Simulation summary

Calculations on a neutral Mg-site vacancy (site 2 of 3) in Zn2CdMg3Se6 [No. 156] (supercell of 36 atoms) with r²SCAN (remark: doubtful: the moment doesn't fit the electron count, so bands are partly filled on this k-mesh) yield a net spin moment of the cell of 1.706 μB and a largest spin moment on one atom of 0.315 μB.